Simulation summary

DFT (LDA) predicts that the polar o-phase of ZrO2 (Pca2₁) (clamped to the polar phase's (011) plane at -3% biaxial strain, in its own lowest orientation) (remark: not checked against measurements) has an energy referenced to the polar Pca21 film of 0.0 meV per formula unit.
HSE06 on r2SCAN+rVV10 geometries predicts that monoclinic (P21/c) ZrO2 with Ti on 12.5% of the cation sites (clamped to the polar phase's (001) plane at 0% biaxial strain, in its own lowest orientation, one quasi-random Zr28Ti4O64 cell) (remark: not checked against measurements) has an energy referenced to the polar Pca21 film of -49.1 meV per formula unit.